Computed values

solution-phase equilibrium [Sr(H2O)9]²⁺ ⇌ [Sr(OH)(H2O)7]⁺ + H⁺ + H2O (solvent: water)
functional: PBE0-D3(BJ)/SMD//B3LYP-D4 with no outer waters and a literature proton hydration energy
remark: the same calculation in ωB97M-V/SMD missed its lab check; the method's mean absolute error on like measurements is 4.1 log units
pKa (25 °C): 15.5

reaction [CrO3(OH)]⁻(aq) ⇌ [CrO4]²⁻(aq) + H⁺(aq)
functional: ωB97M-V/SMD//B3LYP-D4 with 12 explicit outer waters
remark: this method missed its lab check; the method's mean absolute error on like measurements is 1.6 log units
pKa (25 °C): 5.1
ΔrG⦵(25 °C): 29.0 kJ mol⁻¹